Calculated properties

formula & space group & case & method & remark & result \\
\hline
vacant O site near the boundary between non-crystalline Al2O3 and non-crystalline InGa3Zn2O8 & - & 1.2 Å into the amorphous Al2O3 from interface 1, total charge 0, reaction: the O vacancy + H2 → 2 H on its cations & r2SCAN+rVV10 & one path at one site in one model; not checked against measurements & initial-state energy relative to the isolated neutral site and gas-phase H2 0.55 eV; energy of the transition state with respect to the neutral site plus free H2 1.10 eV \\
amorphous oxide of Ga and Zn in the atomic ratio 1:5 & - & O atom (bonded to 1 Ga and 2 Zn at 1.83 to 1.92 Å), undefected host, quenched structure no. 2 & r2SCAN with semicore states & such values missed their lab check; a learned potential made the glass & ¹⁷O quadrupole coupling constant (C_Q) 4.71 MHz \\
oxygen interstitial defect in a-In-Zn-O, In/Zn = 1/3 & - & at a site where it rests at charge 0 as a peroxide ion, with O bonded to Zn at 1.98 Å, In at 2.18 Å, and O bonded to Zn at 1.94 Å, Zn at 2.08 Å, In at 2.27 Å & DD-PBE0 & a learned potential made the glass; not checked against measurements, and a related check on crystals missed; a single hole may be bound too weakly; one site in one model & (−2/−1) defect level below the bottom of the conduction band 1.39 eV; (−2/−1) defect level above the top of the valence band 1.39 eV \\
N-doped amorphous In-Zn-O (one N_O, In:Zn = 1:1) & - & where the host O had one 1.96 Å bond to Zn and two bonds to In of 2.02 and 2.14 Å & HISS & a learned potential made the glass; not checked against measurements, and a related check on crystals missed; a single hole may be bound too weakly; one site in one model & (0/+1) defect level below the bottom of the conduction band 1.03 eV; (−1/0) defect level below the bottom of the conduction band 0.33 eV; (0/+1) defect level above the top of the valence band 1.94 eV; (−1/0) defect level above the top of the valence band 2.65 eV \\
gaseous Rh(MeCp) & - & name: (methylcyclopentadienyl)rhodium & binary-encounter-Bethe (BEB) theory on Hartree-Fock orbitals with an ωB97M-V threshold & not checked against measurements; Hartree-Fock's electronic state may differ from DFT's & Maxwell-averaged electron ionisation rate coefficient ⟨σv⟩ at Te = 2 eV 1.5e-15 m³/s; Maxwell-averaged electron ionisation rate coefficient ⟨σv⟩ at Te = 3 eV 7.8e-15 m³/s; Maxwell-averaged electron ionisation rate coefficient ⟨σv⟩ at Te = 5 eV 3.7e-14 m³/s; Maxwell-averaged electron ionisation rate coefficient ⟨σv⟩ at Te = 10 eV 1.6e-13 m³/s \\
tetragonal barium metatitanate & P4mm, no. 99 & tetragonal perovskite structure, in tension along [001], other stresses relaxed & RPBE & in r2SCAN the structure is unstable, or nearly so, even before it's strained & σ_true at 25% tensile strain 5.68 GPa; σ_true at 27.5% tensile strain 6.98 GPa; σ_true at 30% tensile strain 8.27 GPa; σ_true at 32.5% tensile strain 9.64 GPa; σ_true at 35% tensile strain 10.8 GPa; σ_true at 37.5% tensile strain 11.6 GPa \\
the gas-phase dissociation AlMe(OtBu) → Al(OtBu) + CH3 & - & - & CCSD(T)//ωB97X-D3(BJ) & not checked against measurements & bond dissociation energy D_0 1.32 eV \\
WF6 on Cl-terminated Si0.5Ge0.5(100)-(2×1), with one Cl per dimer atom & - & non-dissociative adsorption, θ = 0.82 nm⁻² & r2SCAN+rVV10 & one random arrangement of the alloy & closest-contact distance between adsorbate W and surface Cl atoms not bonded to each other 3.97 Å; largest change in tungsten-fluorine bond length on adsorption 0.007 Å \\